Computed values

r²SCAN+rVV10 shifted to the HSE06 gap run on monoclinic Rb2NaBr3 in C2/c finished: n∞ = 1.63, optical dielectric constant = 2.65, real refractive index (589 nm) = 1.65, Δn (long-wavelength limit) = 0.005, optical anisotropy Δn (589 nm) = 0.005, V-number = 37
r²SCAN+U shifted to the HSE06 gap run on triclinic Hg3MoSe2F6 in P-1 finished: n∞ = 2.18, optical dielectric constant = 4.77, real refractive index (589 nm) = 2.32, Δn (long-wavelength limit) = 0.273, optical anisotropy Δn (589 nm) = 0.338, energy at which direct absorption first reaches 1 per micrometre = 2.71 eV
r²SCAN shifted to the HSE06 gap run on tetragonal SrBiPaO2 in I4mm finished: n∞ = 4.49, optical dielectric constant = 20.2, real refractive index (589 nm) = 4.01, Δn (long-wavelength limit) = 1.673, optical anisotropy Δn (589 nm) = 1.140, energy at which direct absorption first reaches 1 per micrometre = 0.54 eV
r²SCAN shifted to the HSE06 gap run on tetragonal CsCO in I4/mmm finished: n∞ = 1.78, optical dielectric constant = 3.18, real refractive index (589 nm) = 1.83, Δn (long-wavelength limit) = 0.308, optical anisotropy Δn (589 nm) = 0.335, V-number = 24
r²SCAN+rVV10 shifted to the HSE06 gap run on monoclinic SrIn2Cl4 in C2/m finished: n∞ = 1.94, optical dielectric constant = 3.78, real refractive index (589 nm) = 2.03, Δn (long-wavelength limit) = 0.108, optical anisotropy Δn (589 nm) = 0.144, V-number = 16
r²SCAN shifted to the HSE06 gap run on monoclinic Yb2P2O7 in C2/m finished: n∞ = 1.79, optical dielectric constant = 3.21, real refractive index (589 nm) = 1.89, Δn (long-wavelength limit) = 0.024, optical anisotropy Δn (589 nm) = 0.028, energy at which direct absorption first reaches 1 per micrometre = 2.58 eV
r²SCAN shifted to the HSE06 gap run on tetragonal NaCuPS4 in I4/mcm finished: n∞ = 2.55, optical dielectric constant = 6.53, real refractive index (589 nm) = 1.00, Δn (long-wavelength limit) = 0.686, optical anisotropy Δn (589 nm) = 0.157, energy at which direct absorption first reaches 1 per micrometre = 1.77 eV
r²SCAN shifted to the HSE06 gap run on tetragonal Ca5As3F in I4/mcm finished: n∞ = 2.86, optical dielectric constant = 8.15, real refractive index (589 nm) = 3.53, Δn (long-wavelength limit) = 0.107, optical anisotropy Δn (589 nm) = 0.007, energy at which direct absorption first reaches 1 per micrometre = 1.66 eV
r²SCAN+rVV10 shifted to the HSE06 gap run on monoclinic CsNaAgAs in P2_1/m finished: n∞ = 2.67, optical dielectric constant = 7.15, real refractive index (589 nm) = 3.20, Δn (long-wavelength limit) = 0.534, optical anisotropy Δn (589 nm) = 0.635, energy at which direct absorption first reaches 1 per micrometre = 1.69 eV
r²SCAN+U shifted to the HSE06 gap run on monoclinic KNa2VF6 in P2_1/c finished: n∞ = 1.41, optical dielectric constant = 1.98, real refractive index (589 nm) = 1.41, Δn (long-wavelength limit) = 0.011, optical anisotropy Δn (589 nm) = 0.012, V-number = 79
r²SCAN+U shifted to the HSE06 gap run on trirutile-type Li2MoF6 in P42/mnm finished: n∞ = 1.58, optical dielectric constant = 2.51, real refractive index (589 nm) = 1.61, Δn (long-wavelength limit) = 0.032, optical anisotropy Δn (589 nm) = 0.038, energy at which direct absorption first reaches 1 per micrometre = 5.27 eV
r²SCAN shifted to the HSE06 gap run on trigonal MgZrTeO6 in P-31c finished: n∞ = 1.91, optical dielectric constant = 3.66, real refractive index (589 nm) = 1.95, Δn (long-wavelength limit) = 0.136, optical anisotropy Δn (589 nm) = 0.145, V-number = 39
r²SCAN+rVV10 shifted to the HSE06 gap run on tetragonal CsAmCl3 in P4/mbm finished: n∞ = 1.82, optical dielectric constant = 3.31, real refractive index (589 nm) = 1.97, Δn (long-wavelength limit) = 0.015, optical anisotropy Δn (589 nm) = 0.051, energy at which direct absorption first reaches 1 per micrometre = 2.28 eV
r²SCAN+rVV10 shifted to the HSE06 gap run on monoclinic Rb2ThCl4F2 in C2/m finished: n∞ = 1.64, optical dielectric constant = 2.70, real refractive index (589 nm) = 1.66, Δn (long-wavelength limit) = 0.073, optical anisotropy Δn (589 nm) = 0.080, V-number = 49
r²SCAN shifted to the HSE06 gap run on monoclinic Sr2AgSbO6 in P2_1/c finished: n∞ = 2.28, optical dielectric constant = 5.18, real refractive index (589 nm) = 2.56, Δn (long-wavelength limit) = 0.651, optical anisotropy Δn (589 nm) = 1.040, energy at which direct absorption first reaches 1 per micrometre = 2.65 eV
r²SCAN+rVV10 shifted to the HSE06 gap run on tetragonal cesium tetrabromocuprate (Cs2CuBr4) in P4/mmm finished: n∞ = 1.73, optical dielectric constant = 3.00, real refractive index (589 nm) = 1.91, Δn (long-wavelength limit) = 0.198, optical anisotropy Δn (589 nm) = 0.429, energy at which direct absorption first reaches 1 per micrometre = 2.32 eV